DFT results

1. bismuth tetratitanate (#15), carriers: electrons: HSE06 with spin-orbit coupling where it matters m_e* 1.82 m0